formula	space group	theory	result
C18H13Br	P-1, triclinic	r2SCAN+rVV10	mean Bader basin volume (C) 11.1 Å³; mean Bader basin volume (H) 6.6 Å³; mean Bader basin volume (Br) 35.6 Å³
Sr2MnRh4Ge3	P-4m2, tetragonal	r²SCAN	mean Bader basin volume (Sr) 17.3 Å³; mean Bader basin volume (Mn) 13.4 Å³; mean Bader basin volume (Rh) 21.5 Å³; mean Bader basin volume (Ge) 17.7 Å³
SmSF	P4/nmm, tetragonal	r²SCAN	mean Bader basin volume (Sm) 15.7 Å³; mean Bader basin volume (S) 24.5 Å³; mean Bader basin volume (F) 11.5 Å³
TlY(SeO4)2	P-3m1, trigonal	r²SCAN	mean Bader basin volume (Tl) 30.4 Å³; mean Bader basin volume (Y) 12.6 Å³; mean Bader basin volume (Se) 8.4 Å³; mean Bader basin volume (O) 18.2 Å³
MnRuP	P-62m	r²SCAN	mean Bader basin volume (Mn) 10.2 Å³; mean Bader basin volume (Ru) 15.2 Å³; mean Bader basin volume (P) 14.7 Å³
Zr4CuP	P4/mcc	r²SCAN	mean Bader basin volume (Zr) 18.4 Å³; mean Bader basin volume (Cu) 19.3 Å³; mean Bader basin volume (P) 20.1 Å³
CaUF6	Fm-3m, cubic	r2SCAN+U	mean Bader basin volume (Ca) 12.0 Å³; mean Bader basin volume (U) 17.8 Å³; mean Bader basin volume (F) 18.4 Å³
Cs2HfI5Cl	I4mm	r2SCAN+rVV10	mean Bader basin volume (Cs) 40.0 Å³; mean Bader basin volume (Hf) 13.5 Å³; mean Bader basin volume (I) 48.9 Å³; mean Bader basin volume (Cl) 36.3 Å³
Na6(SO4)2ClF	Fm-3m, cubic	r²SCAN	mean Bader basin volume (Na) 8.6 Å³; mean Bader basin volume (S) 3.6 Å³; mean Bader basin volume (Cl) 39.2 Å³; mean Bader basin volume (O) 17.7 Å³; mean Bader basin volume (F) 13.2 Å³
HgMn4PaS8	R3m, rhombohedral	r²SCAN	mean Bader basin volume (Hg) 24.2 Å³; mean Bader basin volume (Mn) 11.9 Å³; mean Bader basin volume (Pa) 18.6 Å³; mean Bader basin volume (S) 26.2 Å³
Ge2Se3S	Cm	r2SCAN+rVV10	mean Bader basin volume (Ge) 14.7 Å³; mean Bader basin volume (Se) 35.9 Å³; mean Bader basin volume (S) 32.8 Å³
Cs3Sr2I2Cl5	I4/mmm	r2SCAN+rVV10	mean Bader basin volume (Cs) 41.8 Å³; mean Bader basin volume (Sr) 18.1 Å³; mean Bader basin volume (I) 62.2 Å³; mean Bader basin volume (Cl) 36.6 Å³
AmS	Fm-3m	r²SCAN	mean Bader basin volume (Am) 21.9 Å³; mean Bader basin volume (S) 26.6 Å³
2H-BaMnO3	P6_3/mmc, hexagonal	r2SCAN+U	mean Bader basin volume (Ba) 23.0 Å³; mean Bader basin volume (Mn) 6.5 Å³; mean Bader basin volume (O) 13.0 Å³
ThPt2B2C	I4/mmm	r²SCAN	mean Bader basin volume (Th) 19.5 Å³; mean Bader basin volume (Pt) 18.0 Å³; mean Bader basin volume (B) 5.2 Å³; mean Bader basin volume (C) 14.1 Å³
Na2Se2O7	P-1, triclinic	r²SCAN	mean Bader basin volume (Na) 8.7 Å³; mean Bader basin volume (Se) 8.6 Å³; mean Bader basin volume (O) 17.1 Å³